{"formula": "AgNbSe2", "sg": "P63mc", "xc": "r²SCAN+rVV10", "volumetric mass density [g/cc]": 7.28, "E_hull (compound itself excluded from the hull) [meV per atom]": 71, "cohesive energy [eV per atom]": 4.50}
{"formula": "Mg2ZrCd", "sg": "R-3", "xc": "r²SCAN+rVV10", "volumetric mass density [g/cc]": 4.86, "E_hull (compound itself excluded from the hull) [meV per atom]": 120, "cohesive energy [eV per atom]": 2.70, "Fermi-level density of states [per eV per atom]": 0.50}
{"formula": "Eu2AlF7", "sg": "P21/c", "xc": "DFT-PBE", "volumetric mass density [g/cc]": 4.78, "E_hull (compound itself excluded from the hull) [meV per atom]": 25, "cohesive energy [eV per atom]": 5.19}
{"formula": "La2Ni2O5", "sg": "P42/m", "xc": "DFT-PBE", "volumetric mass density [g/cc]": 6.56, "E_hull (compound itself excluded from the hull) [meV per atom]": 5, "cohesive energy [eV per atom]": 6.00}
{"formula": "LaMn3V4O12", "sg": "C2/m", "xc": "PBE+U", "volumetric mass density [g/cc]": 5.34, "Fermi-level density of states [per eV per atom]": 0.07}
{"formula": "Rb2CuFeF6", "sg": "I4/mmm", "xc": "r²SCAN+U", "volumetric mass density [g/cc]": 4.60, "E_hull (compound itself excluded from the hull) [meV per atom]": 51}
{"formula": "RuIr", "sg": "P-6m2", "xc": "DFT-r2SCAN", "volumetric mass density [g/cc]": 17.58, "E_hull (compound itself excluded from the hull) [meV per atom]": 18, "cohesive energy [eV per atom]": 6.74, "Fermi-level density of states [per eV per atom]": 0.88}
{"formula": "NaOsF6", "sg": "Fm-3m", "xc": "DFT-r2SCAN", "volumetric mass density [g/cc]": 3.79, "E_hull (compound itself excluded from the hull) [meV per atom]": 7, "cohesive energy [eV per atom]": 4.15}